First-principles data

1. α-cristobalite SiO2(101) with 4.9 single silanols per nm², reaction O-ZnMe* + NH3 → O-Zn(NH2)* + CH4 (co-reactant's ligand exchange; following O-H* + ZnMe2 → O-ZnMe* + CH4; the grafted Zn is bonded to one O of the surface), 1.63 nm² cell: transition-state theory on RPBE//r2SCAN+rVV10 (remark: r2SCAN+rVV10 missed its lab check on barriers) log10 of the rate of crossing the barrier in s⁻¹ (from the gas at 1 Torr, per free site, 100 °C) -8.0, log10 of the rate of crossing the barrier in s⁻¹ (from the gas at 1 Torr, per free site, 200 °C) -5.9, log10 of the rate of crossing the barrier in s⁻¹ (from the gas at 1 Torr, per free site, 300 °C) -4.6, log10 of the rate of crossing the barrier in s⁻¹ (from the gas at 1 Torr, per free site, 400 °C) -3.6, log10 of the rate constant of crossing the barrier in s⁻¹ (from the adsorbed state, 100 °C) -1.9, log10 of the rate constant of crossing the barrier in s⁻¹ (from the adsorbed state, 200 °C) 1.0